r²SCAN+U predicts that Li$_3$O$_5$V$_2$ (space group C2/m) has a density of 3.87 g/cm3 and an E$_{hull}$ (compound itself excluded from the hull) of 25 meV atom⁻¹. DFT (r2SCAN) gives CoGa$_2$Y (space group Cmcm) a density of 6.96 g/cm3 and a DOS at E$_F$ of 0.78 per eV per atom. r²SCAN+rVV10 predicts that BrCuTe$_2$ (space group P2$_1$/c) has a density of 5.74 g/cm3, an E$_{hull}$ (compound itself excluded from the hull) of -40 meV atom⁻¹ and an energy of cohesion of 2.89 eV/atom. As measured, OsP4 (r (CdP4 type), P21/c) has a density of 6.78 g/cm³ (298 K, X-ray density). DFT (r2SCAN) predicts that OsP$_4$ (space group P-1) (NM calculation) has a density of 6.66 g/cm3 and an energy of cohesion of 4.62 eV/atom. DFT (PBE) gives LaPt2CuGe (space group P4/nmm) a density of 11.45 g/cm3, an energy of cohesion of 5.29 eV/atom and a DOS at E$_F$ of 0.50 per eV per atom. r²SCAN+U gives F$_4$Li$_2$Mn (space group I4/mmm) a density of 3.20 g/cm3 and an E$_{hull}$ (compound itself excluded from the hull) of 83 meV atom⁻¹. DFT (r2SCAN) predicts that FeMn$_2$Sb$_2$ (space group P3m1) has a density of 7.38 g/cm3, an E$_{hull}$ (compound itself excluded from the hull) of 148 meV atom⁻¹, an energy of cohesion of 3.28 eV/atom and a DOS at E$_F$ of 0.54 per eV per atom. DFT (r2SCAN) gives AlOs$_2$ (space group I4/mmm) a density of 16.49 g/cm3, an E$_{hull}$ (compound itself excluded from the hull) of 170 meV atom⁻¹, an energy of cohesion of 6.76 eV/atom and a DOS at E$_F$ of 0.75 per eV per atom. In the lab, BaNb2O6 (orthorhombic) shows a density of 5.44 g/cm³ (298 K). DFT (r2SCAN) predicts that BaNb$_2$O$_6$ (space group Pmma) has a density of 5.48 g/cm3, an E$_{hull}$ (compound itself excluded from the hull) of 36 meV atom⁻¹ and an energy of cohesion of 6.63 eV/atom. DFT (PBE) gives Al$_3$Fe$_7$V$_2$ (space group I4/mmm) a density of 6.89 g/cm3, an E$_{hull}$ (compound itself excluded from the hull) of 25 meV atom⁻¹, an energy of cohesion of 4.95 eV/atom and a DOS at E$_F$ of 0.57 per eV per atom. DFT (r2SCAN) predicts that Ag$_2$Ti$_6$Zn (space group I4/mmm) (NM calculation) has a density of 6.26 g/cm3, an energy of cohesion of 4.01 eV/atom and a DOS at E$_F$ of 0.55 per eV per atom. DFT (PBE) predicts that Ag$_2$MgSr (space group Fm-3m) has a density of 5.46 g/cm3, an E$_{hull}$ (compound itself excluded from the hull) of 94 meV atom⁻¹, an energy of cohesion of 2.24 eV/atom and a DOS at E$_F$ of 0.47 per eV per atom.